Computed values

- Ga dangling bond with N_3 back-bonding and an added F, near the Si3N4-on-GaN(1-100) interface, distance from interface 1 into the GaN: 0.6 Å: HSE (remark: one site in one model; the passivant also bonds to other atoms; this method missed its lab check) isotropic N-14 hyperfine coupling constant of the atom with the largest spin density, charge state +1 22.0 MHz